Task: estimate the r2SCAN result for Rb3WO3F3 (R3, #146).
Answer: average volume per atom 19.0 Å³/atom

Task: estimate the r²SCAN+SOC result for Ta3Ir5 (Amm2) (at 12 GPa).
Answer: average volume per atom 14.8 Å³/atom

Q: What does PET-OMat-S (machine-learned potential) give for Be2CdPbSe4 (I-4, #82) (remark: without LO-TO splitting)?
A: The highest phonon wavenumber at q = 0 (without LO–TO splitting) is 452 cm^-1.

Q: What does DD-r²SCANH give for Na2CuRhCl6 (R3, #146)?
A: The calculated band-gap energy is 3.73 eV.

Q: What does r2SCAN give for HfPdIn2 (P4/mmm, #123)?
A: The ρ(300 K) is 13.2 μΩ·cm.

Q: What does r²SCAN+D4 give for Li2Ba2SbBi (P-6m2, #187)?
A: The mh* (harmonic average over directions) is 0.235 m0.

Q: What does PET-OMAD-S (machine-learned potential) give for Tl3BiSe3 (R3m, #160)?
A: The average volume per atom is 29.3 Å³/atom.

Q: What does PET-MAD-S 1.6 (machine-learned potential) give for NbVAl6 (P4/mmm)?
A: The incompressibility is 125 GPa.

Task: estimate the optB86b-vdW result for V6ZnSb (Pm-3, #200) (remark: doubtful: it includes the strain energy of another functional's geometry).
Answer: ΔEf -0.04 eV per atom

Q: What does HSE06 give for CoCrN2 (P63mc, #186) (remark: doubtful: a missing or small moment may come from starting with too little spin, or none)?
A: The average volume per atom is 8.2 Å³/atom.

Task: estimate the r²SCAN+SOC result for B1 HfC.
Answer: ΔEf -1.14 eV per atom
Measurements on it find a formation enthalpy of -209.7 kJ/mol (fcc).

Q: What does r2SCAN give for AlRh2NiC (P4/mmm, #123)?
A: The ρ is 8.361 g/cc, the ⟨dNN⟩ is 2.100 Å, the unit-cell edge length a is 4.011 Å, the lattice parameter c is 3.747 Å and the mean distance between the aluminum site and the 12 closest atoms is 2.775 Å.

Q: What does PBEsol give for NaTlCdSe2 (C2/m, #12)?
A: The ΔEf is -0.64 eV per atom.

Task: estimate the HSE06 result for Ag2CdSiTe4 (I-42m, #121).
Answer: calculated direct band gap 1.105 eV and mh* (harmonic average over directions) 0.249 m0

Task: estimate the HSE06 result for BaSr (Pm-3m, #221).
Answer: density of states within about 0.2 eV of the Fermi energy 1.319 states/eV per atom and average vF 2.701 10⁵ m/s

Task: estimate the PBEsol result for HfNb2C2N (P3m1).
Answer: bulk resistivity × MFP, basal plane 9.306 10⁻¹⁶ Ω m², ρλ along the c-axis 13.11 10⁻¹⁶ Ω m², ν_VRH 0.229, polycrystalline longitudinal sound velocity 7.471 km/s, polycrystalline transverse sound velocity 4.428 km/s and θD from the mean sound velocity 652.4 K